* zirconium silicide (ZrSi2) (Cmcm), exactly stoichiometric: RPBE + transition-state theory with r2SCAN vibrations (remark: the same calculation in r2SCAN missed its lab check on diffusion in compounds; a lower path may exist) Ea of the net-transport (non-tracer) diffusivity of Si along a at 300 °C 2.20 eV, lg D of Si parallel to a at 100 °C, mass-transport diffusivity rather than tracer diffusivity, D in cm² s⁻¹ -30.5, lg D of Si parallel to a at 300 °C, mass-transport diffusivity rather than tracer diffusivity, D in cm² s⁻¹ -20.1, lg D of Si parallel to a at 400 °C, mass-transport diffusivity rather than tracer diffusivity, D in cm² s⁻¹ -17.2